AlCuGaZr (Pmmm)
functional: HSE06
formation energy per atom: -0.49 eV per atom

Si6CGe5 (C2)
functional: PBEsol
formation energy per atom: 0.10 eV per atom

RbAlO2 (I-42d)
functional: HSE06
formation energy per atom: -2.65 eV per atom

C<sub>2</sub>TaV<sub>2</sub> (Immm)
functional: SevenNet-l3i5 (machine-learned potential)
formation energy per atom: -0.58 eV per atom

CuMo<sub>2</sub> (I4/mmm)
functional: PET-MAD-S 1.6 (machine-learned potential)
formation energy per atom: 0.26 eV per atom

BiF<sub>6</sub>HgNa (P3)
functional: AM05
remark: doubtful: it includes the strain energy of another functional's geometry
formation energy per atom: -2.10 eV per atom

LiRh<sub>2</sub>Zr (P4/mmm)
functional: rev-vdW-DF2
formation energy per atom: -0.53 eV per atom

ordered Hg<sub>0.5</sub>Mg<sub>0.5</sub>S<sub>0.75</sub>Se<sub>0.25</sub> (Pmm2)
functional: r2SCAN
formation energy per atom: -0.91 eV per atom